Task: estimate the rSCAN result for a v_Si× center in Y₂Ti₂GeSi (P4mm) (supercell of 24 atoms).
Answer: DOS near E_F (about ±0.4 eV) 0.952 states/eV per atom

Task: estimate the PBEsol result for a (100)-oriented surface of YAP (YAlO₃) (8.0-Å-thick slab).
Answer: electron affinity 2.8 eV

Task: estimate the optB88-vdW result for a neutral Mo vacancy in WTiMo2Te8 (Cm) (24-atom cell, from the pure elements) (remark: doubtful: it includes the strain energy of another functional's geometry).
Answer: ΔE_f 2.5 eV

Task: estimate the rev-vdW-DF2 result for a Se_S center (next to 2 Cd, 1 Co and 1 Sb) in CoCdSb₂S₂ (Pm) (1 of 8 replaced) (remark: doubtful: it includes the strain energy of another functional's geometry).
Answer: ΔE_sub 0.4 eV

Task: estimate the PET-OMat-S (machine-learned potential) result for As substituting for S (next to 3 Mo) in MoZrS4 (P-6m2) (1 in 16) (remark: doubtful: it includes the strain energy of another functional's geometry).
Answer: ΔE_sub 1.5 eV

Task: estimate the PBE result for a (001)-oriented surface of wolframite InNbO₄ (10.4-Å-thick slab).
Answer: calculated band gap 2.5 eV

Q: What does PET-OMAD-S+D3(BJ) (machine-learned potential) give for ScIn₂AlN₄ (Cm)?
A: The cell volume per atom is 14 Å³/atom.

Q: What does PBEsol give for InTaO₄ (Cmcm)?
A: The calculated band gap is 3.0 eV.

Task: estimate the HSE06@PBE result for a two-dimensional structure of InGaSeTe (R3m) (3 monolayers) (remark: doubtful).
Answer: ionization potential 4.8 eV

Task: estimate the PBEsol result for ZrSnS₄ (Imma).
Answer: unit cell dimension a 7.268 Å, unit-cell parameter b 7.287 Å, cell parameter along the c axis 10.47 Å, D_calc 4.052 g cm⁻³, average nearest-neighbor distance 2.549 Å and minimum interatomic distance 2.547 Å

Q: What does PBEsol give for a (111)-oriented surface of diamond cubic Si (6.3 Å slab, dangling bonds saturated with H)?
A: The electron affinity is 3.6 eV.

Q: What does r²SCAN+D3(BJ) give for a v_Cd× center (site 5 of 5) in Mg₃Cd₅Se₂Te₆ (R3m) (supercell of 48 atoms)?
A: The calculated widest DOS gap near the Fermi level E_F is 1.700 eV and the calculated ε(lowest unoccupied) − ε(highest occupied) is 0.000 eV.